DFT results

optB88-vdW//rev-vdW-DF2 gives CH3C(CH)O adsorbed on Si-terminated CoSi2(111) (remark: the same calculation in rev-vdW-DF2 missed its lab check) a ΔE$_f$ (vs. CH$_4$(g), H$_2$O(g), H$_2$(g)) of 2.16 eV.

DFT-HSE06 predicts that amorphous InGaZnO$_4$ containing an Cl_i defect (mean over sites, Fermi level at the conduction band minimum, against ½Cl$_2$) (remark: a learned potential made the glass; not checked against measurements) has an E$_f$ (q = -1) of -0.68 eV.

r²SCAN+rVV10//rev-vdW-DF2 gives CHCH$_2$OH adsorbed on the Ru (0001) facet (remark: the same calculation in rev-vdW-DF2 missed its lab check) a ΔE$_f$ (vs. CH$_4$(g), H$_2$O(g), H$_2$(g)) of 1.60 eV.

r²SCAN+rVV10//rev-vdW-DF2 gives C atom adsorbed on the Ir(211) surface (remark: the same calculation in rev-vdW-DF2 missed its lab check) a formation energy w.r.t. CH$_4$(g) + H$_2$(g) of 1.29 eV.